First-principles data

According to GGA-PBEsol, LaLuB12 (space group Fm-3m) (remark: doubtful: the cell and its end members may not have kept one structure) has a mixing energy relative to LuB6 and LaB6 in the Pm-3m structure of 2.768 meV per atom.